First-principles data

| Formula | Symmetry | System | Functional | Result |
|---|---|---|---|---|
| 2H-molybdenum diselenide | P6_3/mmc | Zn-on-Mo substitution | DD-RSH-CAM | shortest Zn–Se bond length, q = -2 2.57 Å; displacement of Zn from the lattice site in charge state -2 0.08 Å |
| alpha-arsenic selenide | - | Zn at an interstitial site | DD-RSH-CAM | shortest Zn–Se bond length, q = +2 2.60 Å; shortest Zn–As bond length, q = 0 2.48 Å |